Calculated properties

We ran LDA on AlInO3 [R3c] (remark: doubtful: it includes the strain energy of another functional's geometry) and found that its formation energy is -2.63 eV atom⁻¹.
We ran r2SCAN on LiAgNb2N3F3 [C2] and found that its formation energy is -1.73 eV atom⁻¹.
We ran PBE on IrCuAl4 [R-3m] and found that its formation energy is -0.45 eV atom⁻¹.
We ran PBE on TiIrO4 [Cmmm] and found that its formation energy is -1.85 eV atom⁻¹.
We ran PBE on Pb6Te2SSe3 [Cm] and found that its formation energy is -0.45 eV atom⁻¹.
When Cd2Zn3S4Se [R3m] is calculated with r2SCAN, the formation energy is -0.87 eV atom⁻¹.
We ran PBE on LaLuSc2Al4O12 [C2/m] and found that its formation energy is -3.15 eV atom⁻¹.
We ran PBE on ordered Sn0.125Si0.875C [R3m] (remark: doubtful: it includes the strain energy of another functional's geometry) and found that its formation energy is -0.01 eV atom⁻¹.
We ran SevenNet-0 (machine-learned potential) on ordered TiGe0.5Si1.5 [C2] and found that its formation energy is -0.55 eV atom⁻¹.
We ran PBEsol on RhCo2 [Immm] and found that its formation energy is 0.08 eV atom⁻¹.
We ran r²SCAN+D3(BJ) on a sheet of LiSbSe2 [P4/nmm] (1 layer) (remark: doubtful: it includes the strain energy of another functional's geometry) and found that its formation energy is -0.64 eV atom⁻¹.
We ran PET-OMAD-S (machine-learned potential) on a freestanding sheet of ordered SnTe1.5Se0.5 and found that its formation energy is -0.12 eV atom⁻¹.
When a freestanding sheet of skippenite (Bi2Se2Te) (1 ML) is calculated with PET-OMat-S+D3(BJ) (machine-learned potential), the formation energy is -0.24 eV atom⁻¹.
We ran PBE on AlInP6O18 [P1] and found that its formation energy is -2.22 eV atom⁻¹.
When BeGa2O4 [P21/m] is calculated with PBE, the formation energy is -2.05 eV atom⁻¹.
When theta-Al2Cu [I4/mcm] is calculated with PET-MAD-S 1.6 (machine-learned potential), the formation energy is -0.16 eV atom⁻¹. In experiments on it, the formation enthalpy is -40.2 kJ/mol (θ).
When alpha-tungsten trioxide [P4/ncc] is calculated with BLYP (remark: doubtful: it includes the strain energy of another functional's geometry), the formation energy is -2.29 eV atom⁻¹. Experiment gives WO3 (P21/c) a formation enthalpy of -842.91 kJ/mol (single crystal, 298.15 K, bomb calorimetry).
When Tl2TiF6 [P-3m1] is calculated with PBE, the formation energy is -2.75 eV atom⁻¹.
We ran PBE+D3(BJ) on ordered Hf0.75Ti0.25S2 [P2/m] and found that its formation energy is -1.62 eV atom⁻¹.
We ran MACE-MPA-0 (machine-learned potential) on In4Ga2Al2Sb3As5 [Amm2] and found that its formation energy is -0.23 eV atom⁻¹.
When Cu3In2AlO6 [C2/m] is calculated with MACE-MPA-0+D3(BJ) (machine-learned potential), the formation energy is -1.54 eV atom⁻¹.
When a freestanding sheet of MgPb3I8 [P2/m] (1 ML) is calculated with PBE+D3(BJ), the formation energy is -0.96 eV atom⁻¹.
When Nb2W3Mo2 [C2/m] is calculated with LDA, the formation energy is -0.07 eV atom⁻¹.
We ran PBEsol on ordered NiGe0.5Si0.5 [Pmn21] and found that its formation energy is -0.48 eV atom⁻¹.